Simulation summary

With transition-state theory on rev-vdW-DF2//r2SCAN+rVV10, we obtain for the reaction O-[C3H9Si]* + TaCl5 → O-TaCl4* + [C3H9Si]Cl at a full inhibitor layer of (dimethylamino)trimethylsilane (bound by SiMe3(NMe2) + H* → SiC3H9* + C2H7N; 2.8 per nm²), less one molecule per cell, on a-SiO2 slab with 4.1 surface OH per nm² (1.45 nm² cell, gas at 10 Pa) (remark: not checked against measurements; one patch of a glass that a learned potential made; the slab has a lower form; with estimated vibrations) a log10 of the net rate per site in s⁻¹ at 250 °C, ignoring competing reactions of -11.5, a log10 of the net rate per site in s⁻¹ at 400 °C, ignoring competing reactions of -9.0 and a log10 of the net rate per site in s⁻¹ at 550 °C, ignoring competing reactions of -7.5.